1. (110)-oriented cubic Mn surface (Fm-3m), 12.4 Å thick film: WC (remark: doubtful) density of states N(E) averaged over approximately E_F ± 0.2 eV 1.475 states/eV per atom
2. WMoN2 (P3m1), S substituting for N (site 3 of 4), 1 in 16: r²SCAN+D3(BJ)-ATM substitution energy 2.0 eV
3. cubic Hg4Pt (Im-3m), neutral platinum vacancy, 25-atom supercell: TPSS density of states N(E) averaged over approximately E_F ± 0.4 eV 0.338 states/eV per atom
4. tetragonal Pt4Ni2FeMn (I4/mmm): DFT-r2SCAN (remark: doubtful: the cell and its end members may not have kept one structure) formation energy referenced to the Fm-3m phases of MnFeNi6 and MnFePt6 -62.47 meV atom⁻¹
5. trigonal W2Ti (P-3m1): DFT-PBEsol volume 16 Å^3/atom
6. (100)-oriented monoclinic CdMg2O3 surface (C2/m), 6.6 Å thick film: DFT-PBEsol mean nearest-neighbour distance 2.121 Å, geometric slab thickness excluding atomic radii 4.556 Å, minimum distance between any two atoms 2.030 Å
7. (010)-oriented monoclinic ordered Si0.75Ge0.25 surface (Cc), H-terminated 10.1 Å slab: DFT-PBE z_max − z_min of the non-H nuclei in the slab 8.006 Å, minimum interatomic distance excluding H atoms 2.319 Å
8. (001)-oriented monoclinic ordered Ge0.5Si0.5O2 surface (P2_1), 14.1 Å thick film: DFT-PBEsol valence band maximum below the vacuum level 8.1 eV